Simulation summary

La3Ag3Ga2 (space group Cmcm) / r2SCAN / nearest-neighbour Ag–Ga distance 2.66 Å / nearest-neighbour La–Ag distance 3.20 Å
monoclinic PaMg₂Tl₃Te₆ (space group C2/m, No. 12) / r²SCAN+rVV10 / nearest-neighbour Mg–Te distance 3.00 Å / nearest-neighbour Pa–Te distance 3.00 Å / nearest-neighbour Tl–Te distance 3.41 Å
tetragonal SnIn₂Ca (space group P4/mmm, No. 123) / r2SCAN / nearest-neighbour Ca–Sn distance 3.27 Å / NN In–In separation 3.27 Å
tetragonal Sn₄MoTi (space group I4/mcm, No. 140) / r2SCAN / nearest-neighbour Ti–Mo distance 2.79 Å / nearest-neighbour Mo–Sn distance 2.88 Å
orthorhombic IrZnCuO₄ (space group Imma, No. 74) / r2SCAN / nearest-neighbour Cu–O distance 1.96 Å / nearest-neighbour Zn–O distance 1.98 Å / nearest-neighbour Ir–O distance 2.00 Å
C8H8O3 (space group P-1) / r²SCAN+rVV10 / nearest-neighbour H–O distance 0.99 Å / nearest-neighbour C–H distance 1.08 Å / nearest-neighbour C–O distance 1.26 Å / NN C–C separation 1.38 Å
CaRh5P2 (space group Immm) / r2SCAN / nearest-neighbour Rh–P distance 2.25 Å / nearest-neighbour Ca–Rh distance 3.13 Å
monoclinic LiWMoO₁₁P₂ (space group Cm, No. 8) / r²SCAN+U / nearest-neighbour P–O distance 1.50 Å / nearest-neighbour Mo–O distance 1.68 Å / nearest-neighbour W–O distance 1.71 Å / nearest-neighbour Li–O distance 1.92 Å
C6H12CuN4OS2 (space group Cc) / r²SCAN+rVV10 / nearest-neighbour O–H distance 0.98 Å / nearest-neighbour N–H distance 1.02 Å / nearest-neighbour C–H distance 1.09 Å / nearest-neighbour C–N distance 1.17 Å / nearest-neighbour C–S distance 1.62 Å / nearest-neighbour Cu–N distance 1.93 Å
triclinic PuH₂S₃O₁₂ (space group P1̄, No. 2) / r²SCAN+U / nearest-neighbour H–O distance 0.98 Å / nearest-neighbour S–O distance 1.45 Å / nearest-neighbour Pu–O distance 2.28 Å
rhombohedral VSc₃O₆ (space group R3̄, No. 148) / r²SCAN+U / nearest-neighbour V–O distance 2.00 Å / nearest-neighbour Sc–O distance 2.05 Å
Cs3BaMg2Br9 (space group P-3m1) / r²SCAN+rVV10 / nearest-neighbour Mg–Br distance 2.63 Å / nearest-neighbour Ba–Br distance 3.08 Å / nearest-neighbour Cs–Br distance 3.84 Å
monoclinic WRb₂Cl₆ (space group C2/m, No. 12) / r²SCAN+U+rVV10 / nearest-neighbour W–Cl distance 2.39 Å / nearest-neighbour Rb–Cl distance 3.49 Å
Na3Ac3US8 (space group R-3m) / r²SCAN+rVV10 / nearest-neighbour U–S distance 2.74 Å / nearest-neighbour Ac–S distance 2.96 Å / nearest-neighbour Na–S distance 2.97 Å
Au3Sn2Ge2 (space group C2/m) / r2SCAN / nearest-neighbour Au–Ge distance 2.49 Å / nearest-neighbour Au–Sn distance 2.79 Å
Hf4CoPdP2 (space group Pm) / r2SCAN / nearest-neighbour Co–P distance 2.34 Å / nearest-neighbour Pd–P distance 2.46 Å / nearest-neighbour Hf–Co distance 2.61 Å / nearest-neighbour Hf–P distance 2.62 Å